DFT results

O vacancy in amorphous In–Ga–Zn–O with a cation ratio In:Ga:Zn of 1:2:1 (structure 3, 171 atoms per cell) was studied in HISS + transition-state theory with r2SCAN prefactors (remark: a learned potential made the glass; not checked against measurements; the highest saddle's energy is only estimated; corrected for the glass's own relaxation), where its lg(D / cm² s⁻¹) at 100 °C for q = +2 equals -25.3, its lg(D / cm² s⁻¹) at 200 °C for q = +2 equals -20.3, its lg(D / cm² s⁻¹) at 300 °C for q = +2 equals -17.0 and its lg(D / cm² s⁻¹) at 400 °C for q = +2 equals -14.7.

Within DD-PBE0 + transition-state theory with r2SCAN prefactors, interstitial H in amorphous In-Ga oxide (In:Ga = 2:1) (180-atom sample no. 6) (remark: a learned potential made the glass; the activation energy is too high, to judge by measurements) is found to have a lg(D / cm² s⁻¹) at 100 °C for q = +1 of -20.4, a lg(D / cm² s⁻¹) at 200 °C for q = +1 of -16.3, a lg(D / cm² s⁻¹) at 300 °C for q = +1 of -13.7 and a lg(D / cm² s⁻¹) at 400 °C for q = +1 of -11.8.

Within HSE06 + transition-state theory with r2SCAN prefactors, interstitial H in amorphous In-Ga-Zn oxide (In:Ga:Zn = 1:4:1) (174-atom sample no. 8) (remark: a learned potential made the glass; the activation energy is too high, to judge by measurements) is found to have a log10 of the defect diffusion coefficient in cm²/s at 100 °C, with the Fermi level at the CBM and trapping at charge -1 of -20.2, a log10 of the defect diffusion coefficient in cm²/s at 200 °C, with the Fermi level at the CBM and trapping at charge -1 of -16.0, a log10 of the defect diffusion coefficient in cm²/s at 300 °C, with the Fermi level at the CBM and trapping at charge -1 of -13.2 and a log10 of the defect diffusion coefficient in cm²/s at 400 °C, with the Fermi level at the CBM and trapping at charge -1 of -11.3.

Within HISS + transition-state theory with r2SCAN prefactors, hydrogen interstitial (H_i) in amorphous Ga2O3 (structure 3, 180 atoms per cell) (remark: a learned potential made the glass; the activation energy is too high, to judge by measurements) is found to have a log10 of the defect diffusion coefficient in cm²/s at 100 °C, with the Fermi level at the CBM and trapping at charge -1 of -23.4, a log10 of the defect diffusion coefficient in cm²/s at 200 °C, with the Fermi level at the CBM and trapping at charge -1 of -18.7, a log10 of the defect diffusion coefficient in cm²/s at 300 °C, with the Fermi level at the CBM and trapping at charge -1 of -15.6 and a log10 of the defect diffusion coefficient in cm²/s at 400 °C, with the Fermi level at the CBM and trapping at charge -1 of -13.5.